Computed values

Hf2FePdCu2Al2 (P-4m2) by r²SCAN => volume 15.0 Å3/atom
Sr2Mg12Ag5 (R-3m) by r²SCAN => Re(ε) at 633 nm -13, Im(ε) at 633 nm 13